Simulation summary

scheelite CaWO4(001)/cubic C(100) stack by r2SCAN+rVV10 with HSE06 band edges -> valence offset (film less substrate) -3.57 eV, conduction offset (film less substrate) -3.29 eV
P63/m Ba4Ta2O9(0001) on P63/mmc InSe(0001) by r2SCAN+rVV10 -> work of separation 0.197 J/m², shortest distance across 3.37 Å, interface dipole -0.765 eV
CsK2YNb2O8 in P-3m1 by r2SCAN meta-GGA -> shear modulus 28 GPa, Young's modulus 70 GPa
film of hexagonal WN(0001) on β-Mo2N(101), lattice match 2 by r2SCAN+rVV10 -> shortest distance across 2.42 Å
MgNb2N2 in P-3m1 by vdW-DF-cx -> energy of formation -0.90 eV/atom
rutile IrO2(110)/trigonal MgI2(0001) interface by r2SCAN+rVV10 with HSE06 band edges (remark: this method failed a lab check: a barrier's change between two metals on one substrate) -> electron barrier 2.46 eV, hole barrier 1.67 eV
Zr9O10 in C2 by r2SCAN meta-GGA -> shear modulus 127 GPa, Young's modulus 316 GPa
film of tetragonal Nb3Si(110) on antiperovskite Sr3BiN(110), lattice match 2 by r2SCAN+rVV10 -> shortest distance across 1.90 Å, interface dipole 2.94 eV
InSeS in P21/c by HSE06 with spin-orbit coupling where it matters, averaged at 300 K -> mean hole mass in HSE06 1.08 mₑ
Fm-3m LiF(100) on P4/nmm LaOBr(001) by r2SCAN+rVV10 -> work of separation 0.185 J/m², shortest distance across 2.86 Å, interface dipole 0.164 eV
fcc Pt(110)/orthorhombic NdGaO3(001) interface by r2SCAN+rVV10 with HSE06 band edges (remark: this method failed a lab check: a barrier's change between two metals on one substrate; 4f levels left out) -> electron barrier 3.35 eV, hole barrier 2.33 eV
Fm-3m ZrN(100) on P-62m SrAs(10-10) by r2SCAN+rVV10 with HSE06 band edges (remark: this method failed a lab check: a barrier's change between two metals on one substrate) -> electron barrier -0.126 eV, hole barrier 0.697 eV
film of cubic ZrRh3(110) on monoclinic ZnV2O6(001) by r2SCAN+rVV10 (remark: this method failed a lab check: work of separation) -> work of separation 1.86 J/m²
film of hexagonal TaB2(10-11) on rhombohedral InF3(10-14), lattice match 2 by r2SCAN+rVV10 (remark: this method failed a lab check: work of separation) -> work of separation 1.50 J/m²
TiV in Pm-3m by r2SCAN meta-GGA -> volume 16.2 Å³/atom
cubic BaSnO3(110)/double perovskite Ca3WO6(10-1) stack by r2SCAN+rVV10 with HSE06 band edges -> valence offset (film less substrate) -0.0777 eV, conduction offset (film less substrate) -2.11 eV